Relaxed structures from a DFT study of the etch step *RuF3 + *F → RuF4(g) (the Ru is an adatom, and takes F from the terrace) on RuAl(110) with 4.0 F per nm² on its terrace

They can include metastable forms and reference structures, such as a clean host or a free molecule. Learned potentials proposed many of the starting structures, and made any amorphous part.

A slab (Al32F7Ru33), relaxed in r2SCAN+rVV10 with the first 32 atoms held:
72
Lattice="11.9071 0 0 -5.9535 8.4196 0 0 0 22.5" pbc="T T F"
Al 1.488 0 6
Al 4.465 0 6
Al 7.442 0 6
Al 10.419 0 6
Ru 0 2.105 6
Ru 2.977 2.105 6
Ru 5.954 2.105 6
Ru 8.93 2.105 6
Al -1.488 4.21 6
Al 1.488 4.21 6
Al 4.465 4.21 6
Al 7.442 4.21 6
Ru -2.977 6.315 6
Ru 0 6.315 6
Ru 2.977 6.315 6
Ru 5.954 6.315 6
Ru 0 0 8.105
Ru 2.977 0 8.105
Ru 5.954 0 8.105
Ru 8.93 0 8.105
Al -1.488 2.105 8.105
Al 1.488 2.105 8.105
Al 4.465 2.105 8.105
Al 7.442 2.105 8.105
Ru -2.977 4.21 8.105
Ru 0 4.21 8.105
Ru 2.977 4.21 8.105
Ru 5.954 4.21 8.105
Al -4.465 6.315 8.105
Al -1.488 6.315 8.105
Al 1.488 6.315 8.105
Al 4.465 6.315 8.105
Al 4.506 0.008 10.137
Al -1.576 4.221 10.135
Al 1.514 4.2 10.1
Al 4.526 4.215 10.138
Al 7.434 4.221 10.141
Al 4.475 8.413 10.118
Al 1.455 0.004 10.177
Ru 8.93 2.089 10.233
Ru -2.971 6.347 10.201
Ru 2.966 6.304 10.242
Ru 5.954 6.322 10.171
Al 1.47 8.402 10.224
Ru -0.002 2.129 10.302
Ru 2.975 2.104 10.269
Ru 5.961 2.105 10.254
Ru 0.002 6.283 10.342
Ru 0.069 4.222 12.182
Ru 2.934 4.203 12.221
Ru 8.775 4.276 12.236
Al 4.493 6.167 12.249
Al -4.495 6.433 12.245
Ru 5.821 8.327 12.25
Ru -2.929 8.374 12.161
Ru 3.177 8.391 12.225
Al 7.445 1.864 12.283
Al -1.526 2.333 12.331
Al 4.474 2.273 12.328
Ru 6.064 4.281 12.267
Ru -0.178 8.405 12.302
Al 1.49 1.894 12.422
Al -1.558 6.128 12.404
Al 1.556 6.558 12.439
F 7.388 2.901 13.699
F 10.314 1.345 13.769
F 4.944 1.441 13.792
F -1.006 6.991 13.823
Ru 1.445 4.201 14.056
F 1.386 2.137 14.188
F 1.55 6.247 14.199
F 1.413 4.177 15.913

A slab (Al32F7Ru33), relaxed in r2SCAN+rVV10 with the first 32 atoms held:
72
Lattice="11.9071 0 0 -5.9535 8.4196 0 0 0 22.5" pbc="T T F"
Al 1.488 0 6
Al 4.465 0 6
Al 7.442 0 6
Al 10.419 0 6
Ru 0 2.105 6
Ru 2.977 2.105 6
Ru 5.954 2.105 6
Ru 8.93 2.105 6
Al -1.488 4.21 6
Al 1.488 4.21 6
Al 4.465 4.21 6
Al 7.442 4.21 6
Ru -2.977 6.315 6
Ru 0 6.315 6
Ru 2.977 6.315 6
Ru 5.954 6.315 6
Ru 0 0 8.105
Ru 2.977 0 8.105
Ru 5.954 0 8.105
Ru 8.93 0 8.105
Al -1.488 2.105 8.105
Al 1.488 2.105 8.105
Al 4.465 2.105 8.105
Al 7.442 2.105 8.105
Ru -2.977 4.21 8.105
Ru 0 4.21 8.105
Ru 2.977 4.21 8.105
Ru 5.954 4.21 8.105
Al -4.465 6.315 8.105
Al -1.488 6.315 8.105
Al 1.488 6.315 8.105
Al 4.465 6.315 8.105
Al 4.39 0.054 10.098
Al 7.529 0.054 10.139
Al -1.495 4.228 10.117
Al 4.512 4.232 10.125
Al 7.415 4.238 10.141
Al 1.483 0.01 10.177
Al 10.416 0.012 10.171
Ru 0.007 2.123 10.222
Ru 8.931 2.144 10.195
Al 1.477 4.209 10.153
Ru -2.971 6.313 10.24
Ru 5.954 6.338 10.224
Ru 2.984 2.144 10.324
Ru 5.955 2.097 10.265
Ru 2.934 6.295 10.251
Ru 0.018 6.369 10.33
Ru -0.047 8.136 12.05
Ru 8.897 4.004 12.167
Ru 5.981 4.181 12.209
Ru -2.94 8.384 12.198
Ru 5.939 8.4 12.248
Ru 8.992 0.022 12.272
Al -1.422 2.081 12.281
Ru 2.994 4.205 12.267
Ru 0.007 4.259 12.263
Al 7.482 6.25 12.327
Al 4.471 6.274 12.266
Al 7.387 1.927 12.356
Al 1.436 2.002 12.356
Al 4.535 2.103 12.442
Al -1.625 6.134 12.444
Al 1.615 6.408 12.66
F 6.117 2.336 13.648
F 6.106 6.451 13.596
F -3.058 6.472 13.676
F 3.785 1.287 13.796
F 1.323 2.107 14.141
Ru 1.541 4.149 14.137
F 1.672 6.178 14.433
F 1.529 3.998 15.994

A slab (Al32F7Ru33, net moment 1.7 μB), relaxed in r2SCAN+rVV10 with the first 32 atoms held:
72
Lattice="11.9071 0 0 -5.9535 8.4196 0 0 0 22.5" pbc="T T F"
Al 1.488 0 6
Al 4.465 0 6
Al 7.442 0 6
Al 10.419 0 6
Ru 0 2.105 6
Ru 2.977 2.105 6
Ru 5.954 2.105 6
Ru 8.93 2.105 6
Al -1.488 4.21 6
Al 1.488 4.21 6
Al 4.465 4.21 6
Al 7.442 4.21 6
Ru -2.977 6.315 6
Ru 0 6.315 6
Ru 2.977 6.315 6
Ru 5.954 6.315 6
Ru 0 0 8.105
Ru 2.977 0 8.105
Ru 5.954 0 8.105
Ru 8.93 0 8.105
Al -1.488 2.105 8.105
Al 1.488 2.105 8.105
Al 4.465 2.105 8.105
Al 7.442 2.105 8.105
Ru -2.977 4.21 8.105
Ru 0 4.21 8.105
Ru 2.977 4.21 8.105
Ru 5.954 4.21 8.105
Al -4.465 6.315 8.105
Al -1.488 6.315 8.105
Al 1.488 6.315 8.105
Al 4.465 6.315 8.105
Al 4.386 0.049 10.105
Al 4.509 4.221 10.142
Al -1.44 4.254 10.092
Al 7.363 4.258 10.125
Al 1.493 0.009 10.156
Al 7.52 0.044 10.151
Al 10.418 0.011 10.162
Ru 0.001 2.115 10.222
Al 1.479 4.199 10.173
Ru 5.942 6.341 10.229
Ru 2.964 2.133 10.267
Ru 5.971 2.079 10.28
Ru 8.931 2.178 10.267
Ru -2.972 6.297 10.252
Ru 2.927 6.294 10.254
Ru 0.034 6.374 10.324
Ru 8.924 3.933 12.076
Ru -0.089 8.139 12.087
Ru -5.919 8.385 12.231
Ru -2.981 8.36 12.228
Ru 9.015 0.011 12.265
Al 1.466 2.032 12.34
Al 4.438 2.176 12.286
Ru 0.006 4.241 12.308
Ru 5.998 4.152 12.263
Ru 2.986 4.255 12.288
Al 7.481 6.206 12.324
Al 4.487 6.27 12.287
Al 7.357 1.858 12.449
Al -1.35 2.036 12.352
Al -1.625 6.11 12.438
Al 1.592 6.43 12.682
F 6.13 6.408 13.608
F 4.125 1.195 13.693
F -3.055 6.442 13.666
F 6.48 2.57 13.806
F 1.527 2.1 14.141
Ru 1.546 4.149 14.172
F 1.571 6.183 14.456
F 1.553 3.992 16.029

A slab (Al32F7Ru33), relaxed in r2SCAN+rVV10 with the first 32 atoms held:
72
Lattice="11.9071 0 0 -5.9535 8.4196 0 0 0 22.5" pbc="T T F"
Al 1.488 0 6
Al 4.465 0 6
Al 7.442 0 6
Al 10.419 0 6
Ru 0 2.105 6
Ru 2.977 2.105 6
Ru 5.954 2.105 6
Ru 8.93 2.105 6
Al -1.488 4.21 6
Al 1.488 4.21 6
Al 4.465 4.21 6
Al 7.442 4.21 6
Ru -2.977 6.315 6
Ru 0 6.315 6
Ru 2.977 6.315 6
Ru 5.954 6.315 6
Ru 0 0 8.105
Ru 2.977 0 8.105
Ru 5.954 0 8.105
Ru 8.93 0 8.105
Al -1.488 2.105 8.105
Al 1.488 2.105 8.105
Al 4.465 2.105 8.105
Al 7.442 2.105 8.105
Ru -2.977 4.21 8.105
Ru 0 4.21 8.105
Ru 2.977 4.21 8.105
Ru 5.954 4.21 8.105
Al -4.465 6.315 8.105
Al -1.488 6.315 8.105
Al 1.488 6.315 8.105
Al 4.465 6.315 8.105
Al 7.369 0.056 10.101
Al 7.488 4.225 10.143
Al -1.555 4.265 10.127
Al 1.523 4.256 10.096
Al 1.482 0.019 10.164
Al 4.469 0.01 10.167
Al 10.503 0.051 10.153
Ru 2.98 2.119 10.219
Ru -0.002 2.183 10.241
Al 4.453 4.208 10.164
Ru -2.987 6.343 10.229
Ru 0.005 6.307 10.241
Ru 5.944 2.138 10.276
Ru 8.95 2.093 10.271
Ru 5.91 6.298 10.253
Ru 3.007 6.373 10.321
Ru -0.01 3.948 12.086
Ru 2.893 8.144 12.073
Ru -2.961 8.385 12.235
Ru 0.026 8.367 12.215
Al 1.607 2.04 12.335
Al 4.437 2.01 12.347
Al 7.436 2.162 12.299
Ru -2.921 4.154 12.254
Ru 2.986 4.23 12.287
Ru 5.955 4.241 12.277
Al -1.436 6.222 12.323
Al 7.459 6.257 12.286
Ru -5.865 8.417 12.267
Al 10.338 1.848 12.434
Al 1.361 6.102 12.43
Al 4.563 6.436 12.695
F -2.788 6.412 13.604
F 7.048 1.238 13.724
F -0.061 6.45 13.662
F 9.44 2.553 13.787
F 4.472 2.102 14.14
Ru 4.527 4.154 14.156
F 4.564 6.183 14.464
F 4.53 3.994 16.011

A slab (Al32F7Ru33, net moment 3.9 μB), relaxed in r2SCAN+rVV10 with the first 32 atoms held:
72
Lattice="11.9071 0 0 -5.9535 8.4196 0 0 0 22.5" pbc="T T F"
Al 1.488 0 6
Al 4.465 0 6
Al 7.442 0 6
Al 10.419 0 6
Ru 0 2.105 6
Ru 2.977 2.105 6
Ru 5.954 2.105 6
Ru 8.93 2.105 6
Al -1.488 4.21 6
Al 1.488 4.21 6
Al 4.465 4.21 6
Al 7.442 4.21 6
Ru -2.977 6.315 6
Ru 0 6.315 6
Ru 2.977 6.315 6
Ru 5.954 6.315 6
Ru 0 0 8.105
Ru 2.977 0 8.105
Ru 5.954 0 8.105
Ru 8.93 0 8.105
Al -1.488 2.105 8.105
Al 1.488 2.105 8.105
Al 4.465 2.105 8.105
Al 7.442 2.105 8.105
Ru -2.977 4.21 8.105
Ru 0 4.21 8.105
Ru 2.977 4.21 8.105
Ru 5.954 4.21 8.105
Al -4.465 6.315 8.105
Al -1.488 6.315 8.105
Al 1.488 6.315 8.105
Al 4.465 6.315 8.105
Al 7.361 0.049 10.106
Al 7.486 4.221 10.143
Al -1.566 4.258 10.125
Al 1.537 4.253 10.092
Al 1.487 0.012 10.163
Al 4.471 0.008 10.159
Al 10.499 0.044 10.151
Ru 2.978 2.114 10.221
Al 4.456 4.198 10.173
Ru -2.988 6.34 10.229
Ru 5.941 2.133 10.267
Ru 8.948 2.079 10.28
Ru 0 2.178 10.265
Ru 0.005 6.297 10.251
Ru 5.904 6.294 10.253
Ru 3.011 6.374 10.325
Ru -0.004 3.934 12.076
Ru 2.889 8.14 12.086
Ru -2.944 8.383 12.232
Ru 0 8.36 12.229
Ru 0.082 0.009 12.266
Al 1.625 2.033 12.35
Al 4.443 2.028 12.339
Al 7.414 2.179 12.285
Ru -2.931 4.153 12.264
Ru 2.983 4.238 12.308
Ru 5.962 4.254 12.289
Al -1.446 6.207 12.324
Al 7.46 6.27 12.285
Al 10.335 1.86 12.448
Al 1.355 6.108 12.435
Al 4.566 6.428 12.682
F -2.793 6.409 13.608
F 7.108 1.196 13.693
F -0.075 6.447 13.665
F 9.463 2.573 13.807
F 4.503 2.098 14.141
Ru 4.522 4.147 14.172
F 4.545 6.181 14.456
F 4.536 3.99 16.028

A slab (Al32F7Ru33, net moment 0.3 μB), relaxed in r2SCAN+rVV10 with the first 32 atoms held:
72
Lattice="11.9071 0 0 -5.9535 8.4196 0 0 0 22.5" pbc="T T F"
Al 1.488 0 6
Al 4.465 0 6
Al 7.442 0 6
Al 10.419 0 6
Ru 0 2.105 6
Ru 2.977 2.105 6
Ru 5.954 2.105 6
Ru 8.93 2.105 6
Al -1.488 4.21 6
Al 1.488 4.21 6
Al 4.465 4.21 6
Al 7.442 4.21 6
Ru -2.977 6.315 6
Ru 0 6.315 6
Ru 2.977 6.315 6
Ru 5.954 6.315 6
Ru 0 0 8.105
Ru 2.977 0 8.105
Ru 5.954 0 8.105
Ru 8.93 0 8.105
Al -1.488 2.105 8.105
Al 1.488 2.105 8.105
Al 4.465 2.105 8.105
Al 7.442 2.105 8.105
Ru -2.977 4.21 8.105
Ru 0 4.21 8.105
Ru 2.977 4.21 8.105
Ru 5.954 4.21 8.105
Al -4.465 6.315 8.105
Al -1.488 6.315 8.105
Al 1.488 6.315 8.105
Al 4.465 6.315 8.105
Al 4.54 0.009 10.12
Al -1.576 4.225 10.135
Al 1.519 4.197 10.102
Al 4.524 4.213 10.139
Al 7.434 4.223 10.14
Al 4.467 8.413 10.116
Al 1.423 0.007 10.155
Ru 8.932 2.091 10.233
Ru 2.967 6.303 10.24
Ru 5.952 6.321 10.175
Ru -2.973 6.365 10.231
Al 1.476 8.402 10.228
Ru -0.005 2.132 10.304
Ru 2.976 2.086 10.29
Ru 5.963 2.109 10.255
Ru 0.004 6.279 10.345
Ru -2.936 8.363 12.11
Ru 0.075 4.221 12.185
Ru 2.937 4.199 12.226
Ru 8.776 4.283 12.233
Ru 3.182 8.392 12.239
Al 7.449 1.866 12.281
Al -1.53 2.339 12.333
Al 4.485 2.276 12.339
Ru 6.065 4.278 12.27
Al 4.49 6.165 12.25
Al -4.52 6.424 12.265
Ru 5.819 8.333 12.252
Ru -0.179 8.406 12.305
Al 1.482 1.899 12.431
Al -1.543 6.122 12.428
Al 1.561 6.557 12.436
F 7.383 2.904 13.698
F 10.33 1.348 13.773
F 4.955 1.44 13.797
F -0.99 6.996 13.836
Ru 1.451 4.202 14.062
F 1.392 2.137 14.196
F 1.554 6.248 14.198
F 1.432 4.181 15.919

A slab (Al32F3Ru32, net moment 0.1 μB), relaxed in r2SCAN+rVV10 with the first 32 atoms held:
67
Lattice="11.9071 0 0 -5.9535 8.4196 0 0 0 22.5" pbc="T T F"
Al 1.488 0 6
Al 4.465 0 6
Al 7.442 0 6
Al 10.419 0 6
Ru 0 2.105 6
Ru 2.977 2.105 6
Ru 5.954 2.105 6
Ru 8.93 2.105 6
Al -1.488 4.21 6
Al 1.488 4.21 6
Al 4.465 4.21 6
Al 7.442 4.21 6
Ru -2.977 6.315 6
Ru 0 6.315 6
Ru 2.977 6.315 6
Ru 5.954 6.315 6
Ru 0 0 8.105
Ru 2.977 0 8.105
Ru 5.954 0 8.105
Ru 8.93 0 8.105
Al -1.488 2.105 8.105
Al 1.488 2.105 8.105
Al 4.465 2.105 8.105
Al 7.442 2.105 8.105
Ru -2.977 4.21 8.105
Ru 0 4.21 8.105
Ru 2.977 4.21 8.105
Ru 5.954 4.21 8.105
Al -4.465 6.315 8.105
Al -1.488 6.315 8.105
Al 1.488 6.315 8.105
Al 4.465 6.315 8.105
Al 1.485 0.004 10.176
Al 4.481 0.004 10.189
Al 10.425 0.014 10.165
Ru -0.001 2.114 10.196
Ru 2.982 2.099 10.209
Ru 8.923 2.108 10.215
Al -1.506 4.211 10.179
Al 1.5 4.211 10.159
Al 4.475 4.225 10.205
Al 7.431 4.228 10.158
Ru -2.971 6.326 10.195
Ru -0.013 6.3 10.231
Ru 2.989 6.324 10.176
Ru 5.947 6.327 10.187
Al 1.465 8.415 10.203
Ru 5.958 2.113 10.273
Ru 0.027 4.113 12.248
Ru 8.865 4.223 12.246
Al 1.483 6.346 12.227
Al -4.46 6.386 12.241
Ru 11.886 0.013 12.278
Al 7.469 1.889 12.326
Al 1.502 2.071 12.274
Al 10.391 2.088 12.287
Al 4.428 2.291 12.294
Ru 2.897 4.267 12.285
Ru 6.06 4.273 12.302
Al -1.527 6.176 12.337
Al 4.517 6.247 12.28
Ru 3.053 8.333 12.271
Ru -2.985 8.391 12.265
Ru -0.084 8.36 12.311
F 4.658 1.259 13.705
F 7.047 2.819 13.762
F -0.668 6.745 13.79

A slab (Al32F7Ru33, net moment 4.6 μB), relaxed in r2SCAN+rVV10 with the first 32 atoms held:
72
Lattice="11.9071 0 0 -5.9535 8.4196 0 0 0 22.5" pbc="T T F"
Al 1.488 0 6
Al 4.465 0 6
Al 7.442 0 6
Al 10.419 0 6
Ru 0 2.105 6
Ru 2.977 2.105 6
Ru 5.954 2.105 6
Ru 8.93 2.105 6
Al -1.488 4.21 6
Al 1.488 4.21 6
Al 4.465 4.21 6
Al 7.442 4.21 6
Ru -2.977 6.315 6
Ru 0 6.315 6
Ru 2.977 6.315 6
Ru 5.954 6.315 6
Ru 0 0 8.105
Ru 2.977 0 8.105
Ru 5.954 0 8.105
Ru 8.93 0 8.105
Al -1.488 2.105 8.105
Al 1.488 2.105 8.105
Al 4.465 2.105 8.105
Al 7.442 2.105 8.105
Ru -2.977 4.21 8.105
Ru 0 4.21 8.105
Ru 2.977 4.21 8.105
Ru 5.954 4.21 8.105
Al -4.465 6.315 8.105
Al -1.488 6.315 8.105
Al 1.488 6.315 8.105
Al 4.465 6.315 8.105
Al 7.384 0.055 10.102
Al 10.477 0.055 10.102
Al -1.546 4.197 10.102
Al 1.447 4.219 10.086
Al 4.507 4.22 10.086
Al 7.499 4.196 10.102
Al -4.51 8.385 10.123
Al -1.444 8.385 10.123
Ru -2.977 6.328 10.189
Ru 0.037 2.132 10.339
Ru 5.916 2.132 10.339
Ru 8.93 2.094 10.257
Ru 0.015 6.291 10.272
Ru 5.938 6.291 10.273
Ru 2.977 2.081 10.414
Ru 2.977 6.35 10.379
Ru 2.977 0.316 12.139
Ru 2.977 4.133 12.083
Ru -0.153 4.292 12.125
Ru 6.106 4.293 12.125
Ru 2.976 8.102 12.051
Ru -2.976 4.351 12.227
Ru 0.044 8.327 12.2
Ru 5.91 8.327 12.2
Al -4.375 6.489 12.303
Al -1.578 6.49 12.303
Al 7.545 2.043 12.389
Al 10.316 2.043 12.389
Al 1.269 2.164 12.841
Al 4.684 2.164 12.84
Al 1.404 6.2 12.753
Al 4.549 6.201 12.753
F 8.93 2.029 13.666
F -0.426 1.625 13.756
F 6.379 1.624 13.756
Ru 2.977 4.255 14.419
F 1.615 2.728 14.525
F 4.338 2.728 14.525
F 1.588 5.781 14.501
F 4.364 5.783 14.501

A slab (Al32F7Ru33, net moment 4.6 μB), relaxed in r2SCAN+rVV10 with the first 32 atoms held:
72
Lattice="11.9071 0 0 -5.9535 8.4196 0 0 0 22.5" pbc="T T F"
Al 1.488 0 6
Al 4.465 0 6
Al 7.442 0 6
Al 10.419 0 6
Ru 0 2.105 6
Ru 2.977 2.105 6
Ru 5.954 2.105 6
Ru 8.93 2.105 6
Al -1.488 4.21 6
Al 1.488 4.21 6
Al 4.465 4.21 6
Al 7.442 4.21 6
Ru -2.977 6.315 6
Ru 0 6.315 6
Ru 2.977 6.315 6
Ru 5.954 6.315 6
Ru 0 0 8.105
Ru 2.977 0 8.105
Ru 5.954 0 8.105
Ru 8.93 0 8.105
Al -1.488 2.105 8.105
Al 1.488 2.105 8.105
Al 4.465 2.105 8.105
Al 7.442 2.105 8.105
Ru -2.977 4.21 8.105
Ru 0 4.21 8.105
Ru 2.977 4.21 8.105
Ru 5.954 4.21 8.105
Al -4.465 6.315 8.105
Al -1.488 6.315 8.105
Al 1.488 6.315 8.105
Al 4.465 6.315 8.105
Al 7.379 0.058 10.102
Al 10.47 0.065 10.103
Al -1.547 4.203 10.098
Al 1.451 4.221 10.086
Al 4.506 4.215 10.085
Al 7.498 4.195 10.116
Al -4.502 8.391 10.118
Al -1.44 8.382 10.127
Ru -2.979 6.33 10.187
Ru 0.038 2.135 10.344
Ru 5.914 2.13 10.328
Ru 8.93 2.098 10.255
Ru 0.02 6.29 10.27
Ru 5.936 6.296 10.286
Ru 2.979 2.082 10.42
Ru 2.98 6.351 10.378
Ru 2.976 0.306 12.141
Ru 2.978 4.142 12.087
Ru -0.155 4.274 12.117
Ru 6.083 4.327 12.127
Ru 2.954 8.1 12.053
Ru -2.95 4.344 12.229
Ru 0.047 8.336 12.207
Ru 5.925 8.291 12.188
Al -4.348 6.465 12.321
Al -1.566 6.488 12.294
Al 10.317 1.997 12.386
Al 7.535 2.081 12.376
Al 1.264 2.15 12.838
Al 4.68 2.172 12.825
Al 1.387 6.191 12.758
Al 4.52 6.217 12.798
F 6.387 1.643 13.745
F 8.932 2.102 13.656
F -0.427 1.621 13.759
Ru 2.963 4.248 14.425
F 1.622 2.705 14.521
F 4.338 2.73 14.514
F 1.565 5.767 14.507
F 4.328 5.794 14.538

A slab (Al32F7Ru33, net moment 2.2 μB), relaxed in r2SCAN+rVV10 with the first 32 atoms held:
72
Lattice="11.9071 0 0 -5.9535 8.4196 0 0 0 22.5" pbc="T T F"
Al 1.488 0 6
Al 4.465 0 6
Al 7.442 0 6
Al 10.419 0 6
Ru 0 2.105 6
Ru 2.977 2.105 6
Ru 5.954 2.105 6
Ru 8.93 2.105 6
Al -1.488 4.21 6
Al 1.488 4.21 6
Al 4.465 4.21 6
Al 7.442 4.21 6
Ru -2.977 6.315 6
Ru 0 6.315 6
Ru 2.977 6.315 6
Ru 5.954 6.315 6
Ru 0 0 8.105
Ru 2.977 0 8.105
Ru 5.954 0 8.105
Ru 8.93 0 8.105
Al -1.488 2.105 8.105
Al 1.488 2.105 8.105
Al 4.465 2.105 8.105
Al 7.442 2.105 8.105
Ru -2.977 4.21 8.105
Ru 0 4.21 8.105
Ru 2.977 4.21 8.105
Ru 5.954 4.21 8.105
Al -4.465 6.315 8.105
Al -1.488 6.315 8.105
Al 1.488 6.315 8.105
Al 4.465 6.315 8.105
Al 7.38 0.063 10.094
Al 10.49 0.057 10.13
Al 1.479 4.237 10.067
Al 4.519 4.201 10.111
Al 7.476 4.207 10.116
Al -1.558 4.251 10.097
Al -1.427 8.343 10.089
Al -4.548 8.359 10.12
Ru 8.943 2.097 10.245
Ru -2.985 6.329 10.243
Ru 5.914 2.117 10.259
Ru 0.03 2.17 10.303
Ru 0.042 6.285 10.334
Ru 5.91 6.289 10.254
Ru 2.976 2.053 10.425
Ru 2.991 6.351 10.427
Ru 2.985 0.333 12.048
Ru -0.112 4.006 12.09
Ru 2.971 4.208 12.105
Ru 2.907 8.053 12.063
Ru 5.919 0.096 12.186
Ru 6.094 4.215 12.16
Ru 8.937 4.188 12.195
Ru -0.001 0.026 12.28
Al 7.491 1.99 12.331
Al -4.411 6.446 12.312
Al 10.273 1.904 12.402
Al -1.574 6.374 12.356
Al 4.644 6.254 12.724
Al 4.626 2.217 12.762
Al 1.407 2.136 12.901
Al 1.256 6.184 12.851
F -3.02 6.269 13.615
F 8.889 2.154 13.672
F -0.415 6.646 13.758
Ru 3.089 4.19 14.42
F 4.486 2.678 14.508
F 1.7 5.69 14.537
F 4.482 5.727 14.456
F 1.697 2.658 14.602
